Simulation summary

formula & system & theory & remark & largest free energy barrier at 25 °C measured from the reactants or any preceding minimum [kJ/mol] & log10 of the Eyring rate constant per bond (s⁻¹) at 25 °C and 1 M etchant \\
\hline
Si–O bond cleavage in the silicon oxynitride cluster model Si(NH₂)(OH)₂-OSiH₃ by H₂PO₄⁻ in aqueous solution & 3 additional explicit water molecules, 1 M etchant, associative mechanism & LC-ωPBE-D3(BJ)/SMD//B3LYP-D4 & this method missed its lab check; probably overstates the barrier, as another protonated group would leave first & 74.1 & -0.2 \\